1. rhombohedral La$_{2}$Sr$_{2}$SiTe$_{2}$Se (#166): G0W0 with spin-orbit coupling calculated band gap E$_{g}$ 0.25 eV
2. monoclinic Cr$_{2}$NiO$_{7}$ (#4): r2SCAN+U+rVV10 site magnetic moment (max.) 1.65 μB, saturation magnetisation μ_0M_s 0.00 T, energetic preference for ferromagnetism over the lowest-lying alternative ordering -1.2 meV per magnetic atom
3. Li17Al17As4Se8S20 (P-42m): r2SCAN B$_{0}$ 49 GPa
4. cubic InZr$_{3}$C (#221): r2SCAN B$_{0}$ 139 GPa
5. cubic GdLi$_{3}$N$_{2}$ (#206): r2SCAN shear elastic modulus 42 GPa, elastic modulus 108 GPa
6. monoclinic La$_{2}$O$_{3}$ (#12): r2SCAN, for its lowest face γ$_{s}$ 0.17 J/m2, surface ionization energy 4.80 eV
7. Hf8Zr8C12F9 (P-3m1): r2SCAN B$_{0}$ 122 GPa
8. tetragonal Ta$_{5}$SeS (#107): r2SCAN+D4 shear elastic modulus 51 GPa, elastic modulus 128 GPa
9. KTaO3 (Pm-3m): DD-RSH-CAM with spin-orbit coupling calculated difference between the lowest direct and fundamental band gaps (E$_{dir}$ − E$_{g}$) in DD-RSH-CAM 0.62 eV
10. tetragonal Zr$_{2}$SbO$_{3}$ (#129): r2SCAN magnetization M 0.00 Bohr magnetons per atom
11. trigonal MoTaTi (#156): derived from r2SCAN, and from the RPA on the lowest face (on RPBE's orbitals, with r2SCAN's relaxation) shear modulus × atomic spacing / surface energy (RPA) 6.1
12. trigonal Y$_{4}$O$_{5}$Se (#164): r2SCAN D$_{calc}$ 5.57 g/cm^3, ΔE vs. competing phases 42 meV/atom, crystal binding energy relative to isolated atoms 6.92 eV per atom